First-principles data

NbCr2RuCN in Pm, no. 6; DFT (PBE); lattice parameter along the a axis: 6.117 angstrom; lattice constant b: 3.083 angstrom; cell parameter along the c axis: 7.107 angstrom; D_calc: 8.029 g/cm3; mean nearest-neighbour (NN) spacing: 1.969 angstrom; conventional unit cell angle β: 90.78 °